Calculated properties

otherwise clean Si0.5Ge0.5(001)-2×1, strained to the lattice of Si (−2.0%), reaction NH* → N* + H* (decomposition of an adsorbed fragment; the group's H moves to a surface Ge atom that is two bonds from its site) bridging the two atoms of one dimer (Si and Si), 2.36 nm² cell by r2SCAN+rVV10 (remark: one random arrangement of the alloy) -> H-Ge distance at the transition state (a bond that the reaction forms) 1.77 Å, N-H distance at the transition state (a bond that the reaction breaks) 1.57 Å, lower bound on the transition state's imaginary frequency 1315 cm-1